With HSE06, we obtain for orthorhombic RhW (Pmma, No. 51) (+1.2% biaxial strain in the (010) plane) a lowest q = 0 optical phonon frequency ν_opt (minus sign if imaginary) of 38.61 cm⁻¹.
As measured, unstrained TiN (rock-salt (B1), Fm-3m) has a band gap of 0 eV (a metal, no gap). With LAK, we obtain for rock-salt TiN (Fm-3m) (+1% biaxial strain in the (111) plane) a calculated bandgap energy of 0.00 eV.
With HSE03, we obtain for rhombohedral CuIr3 (R-3m, No. 166) (on the lattice of Ir3Pt) a density of states within about 0.2 eV of the Fermi energy of 0.692 states/eV per atom and an average band velocity magnitude at E_F of 6.271 10⁵ m/s.
With PBEsol+D3(BJ), we obtain for I4BrCl (P1) an isotropic shear modulus μ (Hill approximation) of 7.54 GPa, a VRH Young's modulus of 19.45 GPa, a highest Γ-point phonon frequency of the simulation cell of 295.2 cm⁻¹ and a Voigt-Reuss-Hill Poisson ratio ν_VRH of 0.290.
With SevenNet-l3i5 (machine-learned potential), we obtain for trigonal PbSrLi2P2 (P-3m1, No. 164) a bulk modulus B_0 of 47 GPa.
With LAK, we obtain for cubic Ga4InMgS8 (F-43m, No. 216) (-1% uniaxial strain along [111]) a density of states within about 0.4 eV of the Fermi energy of 0.180 states/eV per atom.
Calculations on cubic ZnMg3O4 (Pm-3m, No. 221) with N12-SX yield a calculated bandgap energy of 4.19 eV.
Calculations on tetragonal SnPt2Sc (I4/mmm, No. 139) with r2SCAN yield a formation energy of -0.94 eV/atom.
Calculations on trigonal LuBaO6Br (P312, No. 149) (at 9 GPa) with HSE06 yield a calculated bandgap energy of 3.05 eV.
Calculations on MnCoTe (F-43m) with r2SCAN (remark: without LO-TO splitting) yield a highest phonon wavenumber at q = 0 (without LO–TO splitting) of 240 cm⁻¹.
Calculations on orthorhombic SnMg4Te5 (Immm, No. 71) with HSE06 yield a formation energy of -0.82 eV/atom.
Calculations on MgScZnNi (F-43m) with HISS yield an average volume per atom of 16.2 Å³/atom.
With HSE06, we obtain for cubic Ru3Ti (Pm-3m, No. 221) an average volume per atom of 13.8 Å³/atom.
Calculations on orthorhombic Tl2K2SeS3 (Fmm2, No. 42) with r2SCAN yield a static dielectric constant κ of 11.0.
With r²SCAN+SOC, we obtain for La2AsTe (R-3m) (+1% biaxial strain in the (11-20) plane, other dimensions held) a density of states within about 0.2 eV of the Fermi energy of 0.451 states/eV per atom, an average band velocity magnitude at E_F of 5.247 10⁵ m/s, a strain energy of 2.851 meV/atom and a direction-averaged in-plane stress σ_ip (positive for tension) of 1.404 GPa.
Calculations on monoclinic Mg8SeSTe6 (Pm, No. 6) (-2% uniaxial strain along [010]) with PET-MAD-S 1.6+D3(BJ) (machine-learned potential) yield a strain energy of 1.610 meV/atom and a uniaxial stress (tension positive) of -0.846 GPa.